compound & symmetry & method & ΔHf [eV/atom] \\
\hline
Fe2Pt3Ni & P2/m, no. 10 & SevenNet-0 (machine-learned potential) & -0.15 \\